With r²SCAN, we obtain for Li2CaTa2O7 [I4/mmm] (remark: or more) a largest principal value of the conduction-band effective mass tensor of 50 mₑ. With r²SCAN, we obtain for Al4As2O9 [P-3c1] (remark: or more) a largest principal value of the conduction-band effective mass tensor of 50 mₑ.